PBEsol predicts that LaSc4InN6 in C2/m has a mean bond length between the La site and its 6 nearest neighbours of 2.455 angstrom.